DFT-r2SCAN predicts that Cs2Na2BaF7 (space group C2/m, monoclinic) has an average Cs Bader charge of 0.90 e, an average Na Bader charge of 0.89 e, an average Ba Bader charge of 1.73 e and an average F Bader charge of -0.76 e.

DFT-r2SCAN gives NiCu (space group P4/nmm, tetragonal) a net spin moment of 0.31 μB/atom.

DFT-r2SCAN predicts that SrHfIr2Al (space group I-4m2, tetragonal) has a shear modulus of elasticity of 40.8 GPa, a tensile modulus of 110 GPa, a Poisson's ratio ν of 0.35, a density of 10.8 g/cm3, a bulk modulus under hydrostatic loading of 123 GPa and a universal anisotropic index of 0.30.

DFT-HSE06 predicts that CsCoBr4 (space group I4122, tetragonal) has a calculated smallest direct band-gap energy Eg,dir of 2.30 eV.

DFT-r2SCAN predicts that Fe5CoPt2 (space group I4/mmm) has a net spin moment of 2.24 μB/atom.

DFT-r2SCAN predicts that Ba4Mg3 (space group R-3m, rhombohedral) has a Ba 5p orbital occupancy per atom of 6.0 and a Ba 5p-band center vs. EF (occupied states) of -14.53 eV.

r2SCAN+rVV10 gives La2YMgTe5 (space group Cmc21) a La 5d orbital occupancy per atom of 1.9, a La 4f orbital occupancy per atom of 0.2, a La 4f-band center vs. EF (occupied states) of -2.46 eV, an Y 4d orbital occupancy per atom of 2.0, a Te 5s orbital occupancy per atom of 1.7 and a Te 5s-band center vs. EF (occupied states) of -12.29 eV.

r2SCAN+rVV10 gives C10H18N8O14U (space group P-1, triclinic) a minimum carbon–hydrogen bond distance d_min of 1.08 angstrom, a minimum oxygen–nitrogen bond distance d_min of 1.21 angstrom, a minimum carbon–nitrogen bond distance d_min of 1.33 angstrom and a minimum uranium–oxygen bond distance d_min of 1.77 angstrom.